First-principles data

RPBE predicts that the Σ25 (430)[001] symmetric tilt grain boundary in rock-salt ZrN (remark: not checked against measurements; may depend on the cell's size) has a separation energy of 1.98 J m⁻².